Calculated properties

With r2SCAN+U, we obtain for Ba2Sr2Fe4O11 (Cmmm) a first moment of the normalized barium partial phonon density of states of 118 1/cm, a first moment of the normalized strontium partial phonon density of states of 141 1/cm, a first moment of the normalized iron partial phonon density of states of 261 1/cm and a first moment of the normalized oxygen partial phonon density of states of 345 1/cm.

With r²SCAN, we obtain for HfTi2Pd4Sb4 (I-42m, tetragonal) a first moment of the normalized hafnium partial phonon density of states of 126 1/cm, a first moment of the normalized titanium partial phonon density of states of 212 1/cm, a first moment of the normalized palladium partial phonon density of states of 150 1/cm and a first moment of the normalized antimony partial phonon density of states of 138 1/cm.

With r2SCAN+U, we obtain for In2AlVO6 (R3, rhombohedral) a first moment of the normalized indium partial phonon density of states of 170 1/cm, a first moment of the normalized aluminum partial phonon density of states of 390 1/cm, a first moment of the normalized vanadium partial phonon density of states of 300 1/cm and a first moment of the normalized oxygen partial phonon density of states of 451 1/cm.

With r2SCAN+U, we obtain for lithium cobalt arsenate (Pnma, orthorhombic) a first moment of the normalized lithium partial phonon density of states of 309 1/cm, a first moment of the normalized cobalt partial phonon density of states of 201 1/cm, a first moment of the normalized arsenic partial phonon density of states of 327 1/cm and a first moment of the normalized oxygen partial phonon density of states of 458 1/cm.

Calculations on MnFe3Al4 (P4/mmm, tetragonal) with r²SCAN yield a first moment of the normalized manganese partial phonon density of states of 214 1/cm, a first moment of the normalized iron partial phonon density of states of 194 1/cm and a first moment of the normalized aluminum partial phonon density of states of 299 1/cm.

With r2SCAN+rVV10, we obtain for ZnMnIn4S8 (Cm, monoclinic) a first moment of the normalized zinc partial phonon density of states of 144 1/cm, a first moment of the normalized manganese partial phonon density of states of 137 1/cm, a first moment of the normalized indium partial phonon density of states of 123 1/cm and a first moment of the normalized sulfur partial phonon density of states of 246 1/cm.

With r²SCAN, we obtain for Y3Sb5O12 (I-43m, cubic) a first moment of the normalized yttrium partial phonon density of states of 180 1/cm, a first moment of the normalized antimony partial phonon density of states of 168 1/cm and a first moment of the normalized oxygen partial phonon density of states of 407 1/cm.

With r²SCAN, we obtain for Tb2Ru2O7 (Fd-3m) a mean phonon frequency of 347 1/cm, a Debye temperature from the first moment of the phonon density of states of 667 K, a largest phonon band gap of 7 1/cm, a zero-point energy (ZPE) of 64.6 meV/atom and a constant-volume specific heat (Cv, 298 K) of 0.336 J g⁻¹ K⁻¹.

With r²SCAN, we obtain for D019 Fe3Ge a first moment of the normalized iron partial phonon density of states of 189 1/cm and a first moment of the normalized germanium partial phonon density of states of 174 1/cm.

With r²SCAN, we obtain for Sr4AlRuO8 (Cmmm) a first moment of the normalized strontium partial phonon density of states of 145 1/cm, a first moment of the normalized aluminum partial phonon density of states of 387 1/cm, a first moment of the normalized ruthenium partial phonon density of states of 281 1/cm and a first moment of the normalized oxygen partial phonon density of states of 400 1/cm.

With r2SCAN+rVV10, we obtain for CuPtS4 (C2/c) a first moment of the normalized copper partial phonon density of states of 153 1/cm, a first moment of the normalized platinum partial phonon density of states of 121 1/cm and a first moment of the normalized sulfur partial phonon density of states of 282 1/cm.

With r²SCAN, we obtain for Hf6Co23 (Fm-3m, cubic) a first moment of the normalized hafnium partial phonon density of states of 107 1/cm and a first moment of the normalized cobalt partial phonon density of states of 215 1/cm.

With r²SCAN, we obtain for MgCu2-type BaRh2 a first moment of the normalized barium partial phonon density of states of 98 1/cm and a first moment of the normalized rhodium partial phonon density of states of 99 1/cm.

Calculations on Sn(PO4)F (Pnma) with r²SCAN yield a first moment of the normalized tin partial phonon density of states of 218 1/cm, a first moment of the normalized phosphorus partial phonon density of states of 655 1/cm, a first moment of the normalized oxygen partial phonon density of states of 518 1/cm and a first moment of the normalized fluorine partial phonon density of states of 312 1/cm.

With r2SCAN+rVV10, we obtain for Mg3MnSe4 (Pmn21, orthorhombic) a first moment of the normalized magnesium partial phonon density of states of 248 1/cm, a first moment of the normalized manganese partial phonon density of states of 162 1/cm and a first moment of the normalized selenium partial phonon density of states of 136 1/cm.

Calculations on Sr3CaSe4 (Cmmm) with r2SCAN+rVV10 yield a first moment of the normalized strontium partial phonon density of states of 121 1/cm, a first moment of the normalized calcium partial phonon density of states of 160 1/cm and a first moment of the normalized selenium partial phonon density of states of 125 1/cm.